Simulation summary

Crystal	Space group	System	Functional	Remark	Result
Cd24Be7GaSe32	P-43m	-	r²SCAN+rVV10	-	density 5.46 g/cm3; ΔE vs. competing phases 49 meV/atom; cohesion energy 3.04 eV per atom; density of states at the Fermi level 0.09 per eV per atom
triclinic Rh7CrBa8F40	No. 2	-	HSEsol	the magnetic order is undecided	highest magnetic moment on any atom 2.37 μB; saturation magnetic polarisation Js 0.04 T
Ag2InAlTe4	I-4	-	DD-r²SCANH with spin-orbit coupling	-	calculated VBM–CBM gap 1.7 eV
(201) orthorhombic Al2Rh5As surface	No. 55	-	r²SCAN	-	work function φ 4.8 eV
ZrTiAl	P63/mmc	(11-24) surface	r²SCAN+rVV10	-	surface energy per unit area 2.2 J m⁻²
tetragonal CaGeSe2	No. 123	-	r²SCAN+rVV10	-	magnetic moment per atom 0.0 μ_B/atom
(110) cubic AlCsO2 surface	No. 227	-	r²SCAN+rVV10	-	surface energy per unit area 1.2 J m⁻²
CdGa2SnAs4	I-42m	-	HSE	-	calculated VBM–CBM gap 0.6 eV
Zr3Fe4Ge4	Immm	-	r²SCAN	-	elastic shear modulus 74 GPa; modulus of elasticity 190 GPa
orthorhombic SrTeO4	No. 60	-	PBE0	-	magnetic moment per atom 0.0 μ_B/atom
rhombohedral MgGeBr4	No. 166	-	HSE06+D3	-	calculated VBM–CBM gap 3.1 eV
tetragonal GaHg2AgS4	No. 121	-	r²SCAN	-	clamped-ion permittivity ε∞ computed with the r2SCAN functional 7.91
rhombohedral W3TiCs2O12	No. 166	-	r²SCAN	-	formation energy from the elements -2.6 eV per atom
Sc6CoCu5	Immm	-	r²SCAN+rVV10	-	atomic volume 17 Å³ per atom
(0001) trigonal In3Y9N2 surface	No. 164	-	the study of adsorption in HSE06+D4 (starting from r²SCAN's structures)	-	E_ads(H) from HSE06+D4 -1.46 eV; E_ads(N) from HSE06+D4 -3.08 eV; difference in adsorption energies ΔE_ads(H) − ΔE_ads(N) from D4-corrected HSE06 1.62 eV
Tl2ZnGeTe4	I-42m	-	HSE	-	calculated minimum direct energy gap 0.72 eV; bandgap calculated with spin–orbit coupling (SOC) 0.56 eV
orthorhombic Pt3Sc2Si5	No. 36	-	r²SCAN	-	elastic shear modulus 66 GPa; modulus of elasticity 174 GPa
triclinic LiGeTe2	No. 2	-	r²SCAN	-	magnetic moment per atom 0.0 μ_B/atom
rhombohedral La2SbI2	No. 166	-	rev-vdW-DF2	-	density 5.60 g/cm3; ΔE vs. competing phases -28 meV/atom; density of states at the Fermi level 0.40 per eV per atom
tetragonal GaZn2AgS4	No. 121	-	r²SCAN	-	B0 74 GPa
hexagonal AgBaLi3	No. 194	-	r²SCAN+rVV10	-	formation energy from the elements -0.1 eV per atom
orthorhombic NiNbB3	No. 63	-	r²SCAN	-	density 6.93 g/cm3; ΔE vs. competing phases 41 meV/atom; cohesion energy 6.47 eV per atom; density of states at the Fermi level 0.45 per eV per atom
monoclinic NbBi3Y12O28	No. 12	-	r²SCANh	-	calculated VBM–CBM gap 3.1 eV
orthorhombic MgC4N6	No. 58	-	r²SCAN+rVV10	-	density 1.65 g/cm3; cohesion energy 5.60 eV per atom